First-principles data

The reaction O-SiH(NMe2)2* + H2O → O-Si(NMe2)2(OH)* + H2 (co-reactant's ligand exchange; following O-H* + SiH(NMe2)3 → O-SiH(NMe2)2* + HNMe2; the grafted Si is bonded to one O of the surface) on hydroxylated α-cristobalite SiO<sub>2</sub>(101) (single silanols, 4.9 OH/nm²) (lateral cell size 1.63 nm²) was studied in HSE06-D3(BJ)//r²SCAN+rVV10, where its calculated band gap of the thin slab before the reaction step (surface states included) equals 5.27 eV, its ε<sub>HOMO</sub> of the starting slab relative to the vacuum level equals -6.13 eV, its slab ε<sub>LUMO</sub> referenced to the vacuum level (before reaction) equals -0.86 eV, its calculated thin-slab E<sub>g</sub> at the TS including surface states equals 4.76 eV, its calculated thin-slab E<sub>g</sub> including surface states after reaction and desorption of any gaseous byproduct equals 5.20 eV and its position of the slab's highest filled level on the vacuum scale following the reaction and release of any volatile product equals -6.09 eV.

a regular bond between Si and O near the interface of HfO<sub>2</sub>/SiO<sub>2</sub>/Si(110) (1.0 Å into the amorphous SiO2 from interface 1, the upper (110) face of Si against SiO2, total charge 0, reaction: among the atoms of Si-O + HF, a step that breaks O-H and F-H and forms O-H, Si-F, O-Hf and Si-F) was studied in r²SCAN (remark: one path at one site in one model; a more direct path may be much lower; not checked against measurements), where its E<sub>TS</sub> − E(site⁰) − E(HF, gas) equals 0.78 eV.

substitutional C at a top-layer Al site of the Al-terminated NiAl(100) surface (C shifts off the site during geometry optimization) was studied in BEEF-vdW on rescaled rev-vdW-DF2 geometries (remark: the same calculation in rev-vdW-DF2 missed its lab check on pure metals; reference state: a host atom moved far off its site; reference state: metastable, as a structure with a displaced host atom lies lower), where its E<sub>seg</sub> (vs. equivalent site 5.7 Å deep, negative when this site is preferred) equals -2.83 eV.

Within GGA-PBEsol, P21/c Hf<sub>0.5</sub>Zr<sub>0.5</sub>O<sub>2</sub> with 6.25% of the cations replaced by Er, charge-balanced by O vacancies at 1.56% site concentration (0% biaxial strain relative to the polar phase's (111) plane, lowest-energy orientation for this phase, one Hf<sub>15</sub>Zr<sub>15</sub>Er<sub>2</sub>O<sub>63</sub> SQS cell) (remark: not checked against measurements; the monoclinic phase is strongly distorted) is found to have an energy above the polar Pca2_1 film of 34.9 meV per formula unit.

Within HSE, a Nb-on-Ga substitution in α-GaN (charge +1, spin 1/2, about C1 symmetry, nucleus: Nb with 4 N at 1.98 to 2.05 Å, part of the defect and with the most spin) (remark: transition-metal guests' couplings missed their lab check; much of the isotropic part may be the PAW potential's error; the PAW potential put a test molecule's isotropic part far off; the orbital term is left out, and may be large) is found to have an isotropic HFCC of niobium-93 of -184 MHz.

Within rev-vdW-DF2, atomic Cl adsorbed on Si-terminated IrSi(011) (axes b < a < c) precovered with 4.4 PF3 per nm² (1.57 nm² cell) (remark: this method missed its lab check on clean surfaces) is found to have an adsorption energy, with more negative values meaning stronger binding of -3.37 eV and a ΔΔE_ads vs. clean surface (positive = weaker binding) of 0.28 eV.

The recoil ejection of Hf from the surface of reconstructed bare m-HfO<sub>2</sub> (001), with O swapped for 2 Cl at 2.8 nm⁻² (kick along the outward normal to the Hf atom, which has 4 Hf-O and 2 Hf-Cl bonds to the surface and lies 3.39 Å below the highest atom, 1.06 nm² cell at 0 K, one trajectory after a recoil of 15.22 eV, the departing fragment being the kicked atoms with any ligands that hung on them, less any that have broken away) was studied in r²SCAN molecular dynamics (remark: may be off, as the trajectory didn't conserve energy well), where its fragment rise at 192.31 fs equals 3.51 Å, its fragment rise at 291.3 fs equals 4.02 Å, its fragment rise at 354.3 fs equals 4.51 Å, its fragment rise at 405.3 fs equals 5.00 Å, its fragment rise at 483.82 fs equals 5.51 Å and its fragment rise at 549.82 fs equals 6.01 Å.

Within transition-state theory on rev-vdW-DF2//r²SCAN+rVV10, the ligand transfer F* + Hhfac → hfac* + HF, which hands hfac to the added Zn atom (originally bonded to 5 F) on (110) surface of ZnF<sub>2</sub> with one extra ZnF<sub>2</sub> unit (A = 1.65 nm² per surface cell) (remark: r2SCAN+rVV10 missed its lab check on barriers) is found to have a base-10 logarithm of the forward rate constant in s⁻¹ at 150 °C, with the adsorbed state as the initial state of 6.9, a base-10 logarithm of the forward rate constant in s⁻¹ at 250 °C, with the adsorbed state as the initial state of 8.0 and a base-10 logarithm of the forward rate constant in s⁻¹ at 350 °C, with the adsorbed state as the initial state of 8.8.

Within HSE, diffusion of Be-site Na via Be vacancies in wurtzite BeO (P6<sub>3</sub>mc) (path: the lowest for long-range travel within one plane, charge -3) (remark: the pair may not be bound; not checked against measurements) is found to have a migration energy of 1.92 eV, a ΔV<sub>m</sub> (> 0 if the migration barrier rises under compression) of 2.0 Å3, a strain derivative of the migration barrier for biaxial strain in the (001) plane (tensile positive) of -96 meV/%, a minimum strain derivative of the migration barrier over orientations, uniaxial stress along [100] (tensile strain positive) of -86 meV/% and a (∂E<sub>m</sub>/∂ε)_max over orientations, uniaxial stress along [100], tension positive of 4 meV/%.

A Cu-on-Nb substitution in B-Nb<sub>2</sub>O<sub>5</sub> was studied in DD-RSH-CAM (remark: a further charge may be stable; this method missed its lab check), where its highest stable charge state equals 3 e and its lowest stable defect charge state equals -3 e.

an As dangling-bond centre with one As, one Ga and one In neighbour near the interface of Al<sub>2</sub>O<sub>3</sub> and As-terminated In<sub>0.5</sub>Ga<sub>0.5</sub>As(001) (1.3 Å into the In0.5Ga0.5As from interface 1, the upper As-terminated (001) face of In0.5Ga0.5As against Al2O3, total charge 0, reaction: among the atoms of As• + HCl, a step that breaks Al-O and Cl-H and forms As-H, Al-Cl, O-Al, O-Al, Al-O and Al-Cl) was studied in r²SCAN (remark: one path at one site in one model; a more direct path may be much lower; may include a change elsewhere in the stack; the start is hardly a minimum; only H's modes are counted; not checked against measurements), where its vibrational zero-point term in the forward activation barrier for ¹H equals -0.079 eV, its zero-point energy correction to the forward activation energy, with deuterium equals -0.056 eV, its ΔZPE of the reverse barrier with hydrogen equals -0.108 eV, its zero-point correction to the reverse barrier with deuterium equals -0.077 eV, its zero-point energy correction to the reaction energy, with hydrogen equals 0.029 eV and its change in reaction energy due to zero-point energy, deuterated equals 0.020 eV.

Within RPBE//rev-vdW-DF2, the reaction SiH2* → SiH* + H* on Si/Ti-terminated Ti5Si3(0001) (remark: not checked against measurements; the program warned about an electronic state) is found to have a reaction energy with each species adsorbed separately of -0.80 eV.

Within BEEF-vdW on rev-vdW-DF2 geometries, an ordered monolayer of C6H6O (R-OH → RO* + ½ H2, R = phenyl) on pristine Ru(0001) (Γ = 3.17 molecules nm⁻², 1/cell) (remark: not checked against measurements; a ring has leant over, and binds through its carbons) is found to have a ΔE<sub>rxn</sub> per molecule (vs uncoated surface + gas, negative if favourable) of -0.42 eV.

A Zr-on-Al substitution in ScAl (Pm-3m) was studied in optB86b-vdW on r²SCAN geometries (remark: not checked against measurements), where its Zr impurity formation energy, referenced to bulk Zr and bulk Al equals 0.67 eV.

A C atom (bonded to 2 C, and to 3 Cu of the surface; one of 2 alike) of intact adsorbed 3-hexyne on pristine Cu(111) (adsorption density 0.67 nm⁻²) was studied in r²SCAN on r²SCAN+rVV10 geometries, where its C Bader charge (ground state) equals -0.39 e, its Bader charge on core-ionised C, counting the hole's positive charge equals -1.23 e and its increase in the adsorbate's Bader electron population with the core hole (an overestimate of the charge transfer) equals 0.95.

Within HISS, antisite Si on the C sublattice paired with a Mg-on-Si substitution in 4H-SiC (kk configuration on the C and Si sublattices, M = 1 μ_B (q = +1) and 0 μ_B (q = 0), metastable structure at q = +1) (remark: one charge is never the lowest (negative U)) is found to have an offset ΔQ of the potential energy curve minima for charge states +1 and 0 of 3.24 amu^½ Å and a maximum ionic displacement between the +1 and 0 charge states of 0.46 Å.